When Mg2MoO5 (Cmcm) is calculated with rMS-RPBEl, the hole mass (harmonic mean over directions) is 1.885 m_e. We ran PBEsol+D3(BJ) on RbMg4P2As (P4/mmm) (remark: doubtful) and found that its hole mass (harmonic mean over directions) is 0.824 m_e. When TaNbCo2SiGe (I-4) is calculated with r2SCAN (remark: doubtful), the hole mass (harmonic mean over directions) is 1.163 m_e. When Sr3As2P (P-62m) is calculated with HISS+SOC, the hole mass (harmonic mean over directions) is 0.555 m_e. When KAlS2 (Ama2) is calculated with r2SCAN (remark: doubtful), the hole mass (harmonic mean over directions) is 2.218 m_e. We ran rev-vdW-DF2 on Ba4P2FBr (P2/m) (remark: doubtful) and found that its hole mass (harmonic mean over directions) is 1.965 m_e. We ran N12 on ScInS2 (P63/mmc) and found that its hole mass (harmonic mean over directions) is 0.303 m_e, its shear modulus (Hill average) is 30.48 GPa, its Young's modulus (Hill average) is 76.32 GPa, its elastic constant C11 is 93.61 GPa and its elastic constant C12 is 26.57 GPa. When RbNa2YCl6 (R3) is calculated with LDA, the hole mass (harmonic mean over directions) is 2.529 m_e. When Zn3Cd3Se2Te4 (P3m1) is calculated with TASK, the hole mass (harmonic mean over directions) is 0.377 m_e. We ran TASK on AlB4N3P2 (R3m) and found that its hole mass (harmonic mean over directions) is 0.340 m_e. When KAgCdS2 (P2/c) is calculated with PBEsol, the hole mass (harmonic mean over directions) is 0.963 m_e, the shear modulus (Hill average) is 8.79 GPa, the Young's modulus (Hill average) is 23.20 GPa, the highest zone-centre vibration of the computed cell is 346.0 cm⁻¹, the Poisson's ratio (Hill average) is 0.320 and the longitudinal speed of sound in a polycrystal is 2.806 km/s. When CdTa2O6 (Imm2) is calculated with N12, the hole mass (harmonic mean over directions) is 2.052 m_e. We ran PBEsol on Cs2CdSnCl6 (Fm-3m) and found that its hole mass (harmonic mean over directions) is 0.556 m_e, its shear modulus (Hill average) is 12.31 GPa, its Young's modulus (Hill average) is 32.60 GPa, its elastic constant C11 is 59.35 GPa and its elastic constant C12 is 16.72 GPa. When RbAgZnSe2 (Cmme) is calculated with LDA (remark: doubtful), the hole mass (harmonic mean over directions) is 0.473 m_e. When CaB2SiO6 (R-3) is calculated with r2SCAN (remark: doubtful), the hole mass (harmonic mean over directions) is 2.694 m_e. When AgBO2 (I-42d) is calculated with r2SCAN+D4 (remark: doubtful), the hole mass (harmonic mean over directions) is 2.311 m_e. We ran BLYP on BaZn2MgSi2O8 (P-3) (remark: doubtful) and found that its hole mass (harmonic mean over directions) is 4.068 m_e. We ran PBEsol+D3(BJ)+SOC on AlB2P2As (I-4m2) and found that its hole mass (harmonic mean over directions) is 0.282 m_e. When Mg4SiGeO8 (F-43m) is calculated with MGGAC, the hole mass (harmonic mean over directions) is 2.167 m_e. We ran TM on LiAlS2 (P-4m2) (remark: doubtful) and found that its hole mass (harmonic mean over directions) is 1.208 m_e. When Sn3S2Se4 (Cm) is calculated with r2SCAN, the hole mass (harmonic mean over directions) is 0.474 m_e. We ran PBEsol on Al5P4As (I-4m2) and found that its hole mass (harmonic mean over directions) is 0.346 m_e, its shear modulus (Hill average) is 44.39 GPa, its Young's modulus (Hill average) is 113.2 GPa, its elastic constant C11 is 152.0 GPa and its elastic constant C12 is 36.06 GPa. We ran LDA on MgAg2SiSe4 (I-42m) (remark: doubtful) and found that its hole mass (harmonic mean over directions) is 0.231 m_e. We ran LAK on MgZnSe2 (Pmn21) (remark: doubtful) and found that its hole mass (harmonic mean over directions) is 0.712 m_e. When Ga3InAsSb2P (Pm) is calculated with HSE06 (remark: doubtful), the hole mass (harmonic mean over directions) is 0.103 m_e. We ran optB88-vdW on MgZn5Se4Te2 (P31m) and found that its hole mass (harmonic mean over directions) is 0.281 m_e. When Na2LaBiSe2S2 (P2/m) is calculated with LDA (VWN), the hole mass (harmonic mean over directions) is 0.504 m_e. We ran SCAN+rVV10 on W2MoS3Se3 (Cm) and found that its hole mass (harmonic mean over directions) is 0.770 m_e. When PbFe2S4 (I4/m) is calculated with MS-PBEl, the hole mass (harmonic mean over directions) is 0.811 m_e and the largest spin moment on one atom is 3.373 μB. We ran rVV10 on AlGeTe3 (C2/m) and found that its hole mass (harmonic mean over directions) is 0.349 m_e, its shear modulus (Hill average) is 13.58 GPa, its Young's modulus (Hill average) is 35.12 GPa, its highest zone-centre vibration of the computed cell is 270.2 cm⁻¹ and its Poisson's ratio (Hill average) is 0.293. We ran PBEsol on CrAlH6 (R-3) (remark: doubtful) and found that its hole mass (harmonic mean over directions) is 2.305 m_e. When Cd4Mg2Se5Te (Cm) is calculated with r2SCAN, the hole mass (harmonic mean over directions) is 0.416 m_e and the highest zone-centre vibration of the computed cell is 291.8 cm⁻¹.